Calculated properties

[AFQMC on cohesion (with the RPA's size correction)] ilmenite NaBiO₃: atomisation energy per atom calculated with AFQMC = 3.627 eV/atom, correlation share of E_coh = 63 %
[r2SCAN+rVV10] Li2HgCl4 (I-42m): incompressibility = 17 GPa
[PBEsol+DMFT at 600 K with a fixed double counting] MnFeB₃ (#63): magnetic-ion share of the DMFT DOS at the gap edge where that share is smaller (0 if gapless or if a wide band sets the gap) = 0.00 %
[r2SCAN+rVV10] BaHf(PO4)2 (C2/m): shear modulus μ = 39 GPa, elastic modulus = 98 GPa
[r²SCAN] Cd₄Te₂SeS (#121): shear modulus μ = 15 GPa, elastic modulus = 40 GPa
[r²SCAN] Sc₄Ni₃Si (#25) (remark: the crystal is unstable): energy liberated on incorporation of H₂ = 2.25 eV per molecule
[HSE06] Li₂O (#225): calculated lowest direct bandgap = 7.22 eV
[r²SCAN] Co2B (I4/mcm), (332) surface: surface energy = 2.77 J/m^2